AlBr/Mo(111) adsorption system / detailed balance with unit sticking on optB88-vdW//rev-vdW-DF2 (remark: the same calculation in rev-vdW-DF2 missed its lab check on binding energies; some starts fell apart, so it may be short-lived) / log10(k_des/s⁻¹) at 200 °C -20.6 / log10(k_des/s⁻¹) at 300 °C -14.2 / log10(k_des/s⁻¹) at 400 °C -9.8